[DFT (PBEsol)] Al-doped polar orthorhombic ZrO₂ (Pca2₁) with Al on 6.25% of cation sites and charge-compensating vacancies on 1.56% of O sites, (001)-oriented film at +1% epitaxial strain, biaxial, one Zr₃₀Al₂O₆₃ special quasirandom structure, uniform switching in which polar layers become spacers and vice versa (remark: not checked against measurements): polarization switching barrier = 16.4 meV per formula unit, energy of the polarization-reversed state with respect to the starting state, for a fixed dopant arrangement = 15.3 meV per formula unit, c-axis spontaneous polarization, half the polarization change on switching = 37.8 μC cm⁻²
[r2SCAN meta-GGA] noncentrosymmetric orthorhombic Pca2₁ polymorph of Hf₀.₅Zr₀.₅O₂, (111) film, in-plane biaxial strain +3%, a single quasi-random Hf₁₆Zr₁₆O₆₄ configuration, best (lowest) unconstrained path found for reversing P in 32 f.u. (remark: not checked against measurements): polarization switching barrier = 19.5 meV per formula unit
[LAK on r2SCAN geometries] In-Ga-Zn oxide (amorphous, 2:1:1 metal atomic ratio), O atom (bonded to 2 In and 1 Ga; 2.63 Å from the defect) at an O vacancy holding one H (charge +1; as H on metal; the missing O was bonded to 3 In and 1 Zn; nearest metals In at 1.9 Å, In at 2.2 Å, In at 2.3 Å, Ga at 3.5 Å and Zn at 3.5 Å) (remark: such values missed their lab check; a learned potential made the glass; includes a lasting rearrangement of the glass): C_Q(¹⁷O) = 4.75 MHz
[rev-vdW-DF2//r2SCAN+rVV10] acetic acid adsorbed on bare rutile SnO2(110), not dissociated, surface concentration 0.78E14 cm-2 (remark: depends on the slab's thickness; at best metastable, as a reacted form is lower in r2SCAN+rVV10): ΔE_ads (negative means binding) = -1.26 eV
[RPBE//r2SCAN+rVV10] α-cristobalite SiO2(101) with 4.9 single silanols per nm², etch step (*O)2SiF2 + CHF3(g) → (*O)SiF3 + *OCHF2 (CHF3 breaking the Si-O back bond; once the site has reacted with 1 HF), 1.63 nm² cell (remark: not checked against measurements): adsorption energy E_ads before reaction (negative = exothermic) = 0.17 eV, energy of reaction (infinitely separated reactants to product) = 0.81 eV, ΔE_rxn (separated reactants → product, best site found) = 0.53 eV
[B2GP-PLYP-D3(BJ)//ωB97X-D3(BJ)] gas-phase ion-pair formation e⁻ + Si(OMe)3(OtBu) → Si(OMe)3⁺ + OtBu⁻ + e⁻ (remark: not checked against measurements): thermochemical threshold at 0 K = 9.59 eV
[r2SCAN meta-GGA] coincidence interface of Al-terminated θ-CuAl2(001) with TiN(001), periodic interface cell with 1:4 surface cells, 0° between the lattices, TiN strain 0.3% × 0.3% (remark: this method missed its lab check; an idealized interface): interfacial adhesion energy = 1.68 J m-2, work of separation with each face keeping its interfacial atoms = 1.68 J m-2
[r2SCAN+rVV10//rev-vdW-DF2] SiICH₂CHCH₂* → CH₂CHCH₂* + SiI* on Si-terminated IrSi(011) (b < a < c) (remark: the same calculation in rev-vdW-DF2 missed its lab check): intrinsic activation energy of the surface step, from the adsorbed reactant = 1.26 eV
[PBE0-D3(BJ)//ωB97X-D3(BJ)] gas-phase dissociation GeEt4 → GeEt3 + C2H5 (remark: not checked against measurements): ΔE_diss(0 K) = 3.14 eV
[ωB97M-V//ωB97X-D3(BJ)] splitting of a free SiH₂FCl molecule into neutral SiH₂F and Cl fragments (remark: not checked against measurements): ΔE_diss(0 K) = 4.95 eV
[HSE06-D3(BJ)//r2SCAN+rVV10] hydroxylated monoclinic ZrO2(-111), with 4.5 bridging OH per nm², etch step HF(g) → F (on 1 Zr) + H (on 1 O) (HF splitting its H-F bond, starting over Zr and O), supercell cross-section 1.33 nm² (remark: not checked against measurements; other bonds change too): energy of the same dissociation (from the separated reactants to its lowest product found, which may be bonded otherwise than in the equation) = -1.56 eV
[LAK on r2SCAN geometries] In-Ga-Zn oxide (amorphous, 1:1:2 metal atomic ratio), Ga atom (neighbours O at 1.83, 1.84 and 1.92 Å; H at 1.60 Å; nearest metal Ga at 2.97 Å; 1.6 Å from the defect) at an O vacancy holding one H (charge +1; as H on metal; the missing O was bonded to 1 In, 1 Ga and 1 Zn; nearest metals Ga at 1.6 Å, In at 2.1 Å, Zn at 2.4 Å, Zn at 3.2 Å and Zn at 3.3 Å) (remark: such values missed their lab check; a learned potential made the glass): ⁷¹Ga C_Q = 18.1 MHz, electric field gradient asymmetry parameter = 0.57
[r2SCAN meta-GGA] In-Ga-Zn oxide (amorphous, 2:2:1 metal atomic ratio), O atom (bonded to 3 In and 1 Ga; 3.91 Å from the defect) at interstitial H (charge +1; as a hydroxyl; nearest metals Ga at 2.4 Å, In at 2.6 Å, In at 2.7 Å, In at 3.0 Å and Ga at 3.3 Å) (remark: not checked against measurements; a learned potential made the glass; includes a lasting rearrangement of the glass; without the cell's charged background, about 0.2 eV higher per unit of positive charge; with the core hole its sign may differ): initial-state contribution to the O 1s binding energy shift from the average over O atoms in the defect-free film = -0.13 eV, ΔE_B(O 1s, initial state) with respect to the same site in the defect-free cell = 0.04 eV
[HSE06 hybrid DFT] zinc-blende Ge₀.₅Si₀.₅, Au on the Ge site (remark: a charge may not be stable): lower limit of the stable charge states = -2 e
[scalar-relativistic Hartree-Fock] isolated system of one neutral magnesium atom and one neutral gallium atom, collision treated classically, repulsive wall only, lowest state found, as a function of relative translational energy (remark: not checked against measurements): momentum-transfer cross section at 100 eV = 2.95 Å², momentum-transfer cross section at 300 eV = 1.75 Å², momentum-transfer cross section at 1000 eV = 0.844 Å², momentum-transfer cross section at 3000 eV = 0.386 Å²
[PBEsol on r2SCAN+rVV10 geometries] rutile TiO₂ supercell (16 formula units) containing 1 titanium vacancy and 4 F substituting for O, lowest-energy configuration in the search, zero-stress geometry, symmetry P1, a ≤ b along the parent rutile axes (remark: not checked against measurements): avg. Ti Born effective charge (BEC, aa component) = 5.88 e, site-averaged b-axis Born effective charge of titanium = 5.95 e, ⟨Z*_cc⟩ of Ti = 7.11 e, avg. O Born effective charge (BEC, aa component) = -2.91 e, site-averaged b-axis Born effective charge of oxygen = -2.94 e, ⟨Z*_cc⟩ of O = -3.56 e
[r2SCAN+rVV10] CHF₃ adsorbed on a freestanding MoS₂ monolayer with one S vacancy per 16 top-layer S sites, not dissociated, surface concentration 0.72E14 cm-2: slab deformation energy = 0.00 eV, adsorbate deformation energy = 0.00 eV, interaction energy of the deformed adsorbate and surface = -0.23 eV, nonlocal correlation contribution to the adsorption energy (dispersion) = -0.16 eV, ΔE_ZPE on adsorption = 0.01 eV, maximum harmonic frequency of the adsorbate = 3099 1/cm
[r2SCAN+rVV10//rev-vdW-DF2] the reaction SiHI3* → SiHI2* + I* on Ni/Si-terminated NiSi(010) (axes b < a < c) (remark: the same calculation in rev-vdW-DF2 missed its lab check; a reactant or product has no intact minimum): energy of the activated complex relative to the reactant in the gas phase = -2.52 eV
[r2SCAN meta-GGA] amorphous In-Ga-Zn oxide (In:Ga:Zn = 10:1:1), Zn atom (bonded to 4 O; 3.41 Å from the defect) at an O vacancy (charge +2; the missing O was bonded to 4 In; nearest metals In at 2.1 Å, In at 2.4 Å, In at 2.6 Å, In at 2.6 Å and Zn at 3.4 Å) (remark: not checked against measurements; a learned potential made the glass; without the cell's charged background, about 0.2 eV higher per unit of positive charge; with the core hole its sign may differ): initial-state contribution to the Zn 1s binding energy shift from the average over Zn atoms in the defect-free film = 0.71 eV, ΔE_B(Zn 1s, initial state) with respect to the same site in the defect-free cell = 0.43 eV
[HSE06 on r2SCAN+rVV10 geometries] BaSnO₃ crystallized as a defect pyrochlore, fully optimized at 0 GPa (remark: not checked against measurements; the defect-pyrochlore cell's phonons weren't tested): excess energy over the perovskite form = 1284.7 meV per formula unit
[ωB97X-D3(BJ)] gaseous MnF⁻, sextet, anion of: manganese monofluoride: Hirshfeld atomic charge of Mn = -0.54 e, Hirshfeld atomic charge of F = -0.46 e, Hirshfeld atomic spin population of manganese = 4.90, Hirshfeld atomic spin population of fluorine = 0.10
[rev-vdW-DF2] HCHO adsorbed on Co/Si-terminated CoSi(100): shortest interfacial C–Co bond, adsorbate C to surface Co = 1.94 Å, shortest interfacial O–Si bond, adsorbate O to surface Si = 1.71 Å, longest intra-adsorbate C-H bond length = 1.13 Å, C-O bond length of the adsorbed species = 1.39 Å
[RPBE//rev-vdW-DF2] reaction Al(dmap)* → Al* + dmap* on Ni(111), dmap: 1-dimethylamino-2-propoxide (remark: DFT didn't follow the whole path): intrinsic activation energy of the surface step, from the adsorbed reactant = 2.72 eV
[r2SCAN meta-GGA] amorphous In-Ga oxide (In:Ga = 2:1), Ga atom (bonded to 4 O; 1.77 Å from the defect) at an O vacancy (charge +2; the missing O was bonded to 2 In and 1 Ga; nearest metals Ga at 1.8 Å, In at 2.5 Å, In at 2.6 Å, In at 2.9 Å and In at 3.4 Å) (remark: not checked against measurements; a learned potential made the glass; includes a lasting rearrangement of the glass; without the cell's charged background, about 0.2 eV higher per unit of positive charge; with the core hole its sign may differ): initial-state contribution to the Ga 1s binding energy shift from the average over Ga atoms in the defect-free film = 0.43 eV, ΔE_B(Ga 1s, initial state) with respect to the same site in the defect-free cell = 0.35 eV
[r2SCAN+rVV10] amorphous Si₃N₄ surface with 4.3 F/nm² and 4.3 NH/nm², etch step (*N)SiF3 + HF(g) + HF(g) → *NH + HF(g) + SiF4(g) (HF breaking the last Si-N back bond, with a second HF as the proton's relay; once the site has reacted with 2 HF), at the Si atom initially coordinated to three F at 1.57, 1.57 and 1.58 Å and one N at 1.68 Å, breaking the 1.68 Å bond, 1.16 nm² supercell (remark: one patch of a glass that a learned potential made; one site of one small amorphous model; the reference surface relaxed to a lower form; the surface is metastable, as it has a lower form): slab HOMO energy vs. vacuum before the reaction step = -6.39 eV, vacuum-referenced lowest unoccupied eigenvalue of the slab prior to the step = -2.17 eV
[rev-vdW-DF2] bare Co(0001), ordered monolayer of the thiol C11H24OS (R-SH → RS* + ½ H2, R = 11-hydroxyundecyl), 5.44 molecules per nm², 2 per cell (remark: this kind of calculation missed its lab check; such changes were mostly too negative): WF shift vs. uncoated substrate = -1.98 eV
[a mean-field microkinetic model on r2SCAN+rVV10//rev-vdW-DF2 (worse than guessing on published processes)] three-step thermal ALD of IrAl from successive exposures of Al/Ir-terminated IrAl(110) to [Ir(acac)(CO)₂], Al(CH₃)₂Cl and H₂, doses: 10 Pa for 2 s then 100 Pa for 10 s then 100 Pa for 10 s, with 5 s purges, acac: acetylacetonate (remark: this model missed its lab check; growth from the precursor alone may be false; the model has no sink for the precursor's carbon, so any that stays limits growth; some by-products' volatility is assumed; no growth of IrAl; that may be false, as this functional puts deposition too far uphill): net Al growth per cycle at 300 °C = 0.087 atoms/nm², net Ir growth per cycle at 300 °C = 0.087 atoms/nm²
[PBE0-D3(BJ)] gas-phase reaction PH2(OEt) → PH3 + MeCHO (remark: not checked against measurements): ΔrH(298 K) = 63.2 kJ mol⁻¹, entropy change of the reaction at 298 K and 1 bar = 160 J/(mol K)
[RPBE//r2SCAN+rVV10] Nb(110) with 4.9 Cl per nm² on its terrace, etch step *NbCl3 + *Cl → NbCl4(g) (the Nb is an adatom, and takes Cl from the terrace), 1.23 nm² cell (remark: not checked against measurements; the open-shell product is less sure): reaction energy to the separated products = 2.37 eV, E_des of the gaseous product = 1.94 eV, desorption energy of the gaseous product from its lowest adsorbed form found = 2.42 eV
[r2SCAN-D4//ωB97X-D3(BJ)] dissociative ionization of gaseous AlBrI₂ into AlI₂ + Br⁺ + 2 e⁻ by electron impact (remark: not checked against measurements): thermochemical threshold at 0 K = 15.87 eV
[r2SCAN molecular dynamics] fluorinated monoclinic HfO2(001), with 7.6 bridging F per nm², recoil ejection of Hf from the surface, kick along the outward normal to the Hf atom, which has 4 Hf-O and 2 Hf-F bonds to the surface and lies 1.13 Å below the highest atom, 1.06 nm² cell at 0 K, one trajectory after a recoil of 17.35 eV (remark: may be off, as the trajectory didn't conserve energy well): normal kinetic energy of the Hf atom at 138.08 fs = 1.65 eV, normal kinetic energy of the Hf atom at 181.38 fs = 1.57 eV, normal kinetic energy of the Hf atom at 225.27 fs = 0.90 eV, normal kinetic energy of the Hf atom at 278.78 fs = 0.78 eV, normal kinetic energy of the Hf atom at 330.17 fs = 1.41 eV, normal kinetic energy of the Hf atom at 371.67 fs = 1.46 eV
[rev-vdW-DF2] the reaction CH3CH2CH2CH3* → CH3CH2CH2CH2* + H* on Si-terminated NbSi2(10-12) (remark: not checked against measurements): reaction energy E_rxn, non-interacting separate adsorbates = -0.35 eV